First-principles data

| crystal | space group | case | functional | K$_0$ [GPa] |
|---|---|---|---|---|
| WCu7 | Fm-3m | on the lattice of WRh7 | PET-OMat-S (machine-learned potential) | 85 |
| Mg$_2$O$_8$V$_3$ | C2/m | - | MACE-MPA-0 (machine-learned potential) | 84 |
| KLaO$_6$Ti$_2$ | P4/mmm | - | r²SCAN | 193 |
| Mn$_3$RuV$_4$ | Pmmm | - | MACE-MPA-0 (machine-learned potential) | 229 |
| Hg$_3$PbTe$_4$ | P$\bar{4}$3m | - | r²SCAN | 35 |
| Ba2CdSeO6 | Fm-3m | - | BEEF-vdW | 107 |
| RhIn2 | Fmmm | - | r²SCAN | 106 |
| C$_4$Mo$_4$U | I4/m | - | PBEsol | 248 |
| TaNbInC | P-3m1 | - | PBEsol | 180 |
| Mo$_2$Ta | Fd$\bar{3}$m | - | r²SCAN | 246 |
| L12 Rh$_3$V | - | - | PET-OMat-S (machine-learned potential) | 245 |
| CaSe$_4$Sr | P4/nbm | - | PBEsol | 50 |
| As$_2$BaCa$_2$OSr | I4mm | - | MACE-MPA-0+D3(BJ) (machine-learned potential) | 51 |
| Ag$_2$Au$_2$Pt | Cm | - | PET-OMAD-S (machine-learned potential) | 157 |
| MgCd3Se2Te2 | P3m1 | - | PBEsol | 44 |
| TiCu2Ga | Fm-3m | - | GAM | 122 |
| F$_4$Tl$_2$V | I4/mmm | - | PET-OMat-S (machine-learned potential) | 41 |
| Au$_8$Fe$_3$ | C2/m | lattice parameters set to Fe$_3$Pd$_8$ values | SevenNet-l3i5 (machine-learned potential) | 320 |
| C$_4$MoTa$_3$ | R$\bar{3}$m | - | PET-MAD-S 1.6 (machine-learned potential) | 265 |
| BrCl$_3$Cs$_2$Yb | Cmmm | - | PBEsol | 21 |
| In5BP3Sb3 | P3m1 | - | PBEsol | 57 |
| InPt$_7$ | Fm$\bar{3}$m | - | PET-OMat-S (machine-learned potential) | 211 |
| OZr$_2$ | P$\bar{3}$m1 | - | r²SCAN | 172 |
| TlInO2 | Ima2 | - | MACE-MPA-0 (machine-learned potential) | 37 |